r²SCAN ΔSCF on r²SCAN+rVV10 geometries gives a surface Mo atom (bonded to O and 10 Mo, and to O of the adsorbate; 1.1 Å below the adsorbate-free surface's top heavy atom) beside intact adsorbed EtOH on Mo(110)-(2×1) with 0.5 ML of O in threefold hollow sites (surface coverage 0.89 nm⁻²) a Mo 3d5/2 core-level binding energy relative to E<sub>F</sub> (calibrated against one experimental peak) of 228.19 eV, a XPS chemical shift of Mo 3d5/2 from the substrate component of 0.30 eV, an initial-state contribution to the Mo 3d5/2 core-level shift relative to the substrate peak of 0.43 eV and a final-state (screening) contribution to the Mo 3d5/2 binding energy shift from the substrate line of -0.13 eV.

r²SCAN ΔSCF on r²SCAN+rVV10 geometries predicts that a Mo atom (in ClMoO2; bonded to 2 O and Cl, and to 2 Si and Ti of the surface) of reacted MoO2Cl2 (split into ClMoO2 (on Si and Ti) and Cl (on Ti)) on bare, unpassivated (001) surface of the C54 polymorph of TiSi<sub>2</sub> (surface coverage 0.64 nm⁻²) (remark: its lab check passed, but had no case like this; the thin slab distorts; the surface is metastable, as it has a lower form; its calibration, in a metal, may not carry over; other products may be lower; less sure for a transition metal in a compound) has a Mo 3d5/2 core-level binding energy relative to E<sub>F</sub> (calibrated against one experimental peak) of 228.61 eV.